First-principles data

At the MEAM (force field) level, Pt3Al (Pm-3m) (-2% biaxial strain in the (111) plane) shows a volume of 14.2 Å^3/atom.